Q: What does r2SCAN give for FePt3Cu (C2/c)?
A: The mean Bader charge on iron atoms is 0.95 e, the mean Bader charge on platinum atoms is -0.44 e and the mean Bader charge on copper atoms is 0.36 e.